First-principles data

## AuIn2Ag (I4mm, No. 107)
HISS results
density of states N(E) averaged over approximately EF ± 0.2 eV: 0.271 states/eV per atom
average Fermi velocity: 11.60 10⁵ m/s

## NiPt2Fe (P4/mmm, No. 123), -1.5% uniaxial strain along [001]
OFR2 results
density of states N(E) averaged over approximately EF ± 0.2 eV: 0.778 states/eV per atom
average Fermi velocity: 3.627 10⁵ m/s
electron spin polarization in an energy window around EF: -55.13 %
largest local magnetic moment (spin contribution): 3.194 μB
E_strain: 1.661 meV atom⁻¹
axial stress under uniaxial loading (tensile positive): -2.469 GPa

## MoAs2 (C2/m), +3% uniaxial strain along [001]
PBEsol results
density of states N(E) averaged over approximately EF ± 0.2 eV: 0.309 states/eV per atom
E_strain: 9.870 meV atom⁻¹
axial stress under uniaxial loading (tensile positive): 6.550 GPa

## AgSr2 (Pnnm, No. 58)
MS-PBEl results
density of states N(E) averaged over approximately EF ± 0.2 eV: 0.700 states/eV per atom